Computed values

[HSE06] zinc-blende BeS in F-43m, +2% biaxial strain in the (001) plane: calculated band gap Eg = 3.83 eV [lab value: unstrained BeS (F-43m): band gap 5.5 eV]
[SevenNet-0 (machine-learned potential)] Ag4Pd4La3 in Immm, No. 71: E_form = -0.54 eV atom⁻¹
[TASK] InSiTe3, freestanding sheet, both in-plane lattice constants changed by -3%: electron affinity (EA) = 3.76 eV
[PET-OMat-S (machine-learned potential)] In3S4 in C2/m, No. 12: E_form = -0.49 eV atom⁻¹
[GW (G0W0 from HSE06)] germanium carbide in P63/mmc, No. 194, -3.6% uniaxial deformation along [0001]: calculated band gap Eg = 0.71 eV
[r2SCAN] Pd8HgGe2 in C2/m: volume per atom = 15.7 A^3/atom
[MACE-MPA-0 (machine-learned potential)] ordered Sn0.5Ge0.125Si0.375 in P3m1, No. 156: E_form = 0.14 eV atom⁻¹
[PBEsol] MoHf4S8Te2 in P3m1, No. 156 (remark: doubtful: it includes the strain energy of another functional's geometry): E_form = -1.29 eV atom⁻¹
[PBEsol] PtCo3Pd in Imm2: magnetic moment per atom = 1.20 μ_B/atom
[r2SCAN] Nb5Li2K3O15 in P4/mbm, No. 127, under biaxial strain of +1.5% in the (110) plane: hole conductivity effective mass (directional harmonic mean) = 1.987 m0, strain energy per atom = 6.724 meV per atom, mean in-plane normal stress in the tension-positive convention = 5.489 GPa
[PET-OMAD-S (machine-learned potential)] NiAs-type magnesium telluride in P63/mmc, No. 194, +2% uniaxial deformation along [11-20]: strain energy per atom = 2.021 meV per atom, uniaxial tensile stress (negative in compression) = 1.240 GPa
[vdW-DF-C09] IrNi3 in Immm, No. 71 (remark: doubtful: it includes the strain energy of another functional's geometry): E_form = 0.10 eV atom⁻¹
[WC] ZnMnSc2 in Cmmm, No. 65, spin spiral, turn angle 120°: DOS near EF (about ±0.4 eV) = 1.251 states/eV per atom, largest atomic spin magnetic moment = 1.591 Bohr magnetons, energy relative to the ferromagnetically initialized state = 86.89 meV per Mn atom
[MACE-MPA-0 (machine-learned potential)] CrLaCl2F4 in I4/mmm, No. 139: volume per atom = 23.9 A^3/atom
[r2SCAN] Ag3Ca3As2Sb in P-62m, No. 189: elastic stiffness c44 = 40.76 GPa, Poisson's ratio from the Hill-averaged bulk and shear moduli = 0.251, longitudinal sound speed in the polycrystalline material = 4.412 km s⁻¹, transverse sound velocity vt of the polycrystalline aggregate = 2.546 km s⁻¹, Debye temperature from elastic wave velocities = 298.1 K
[LAK] GaIn2ScN4 in Cmmm, No. 65 (remark: doubtful): hole conductivity effective mass (directional harmonic mean) = 0.492 m0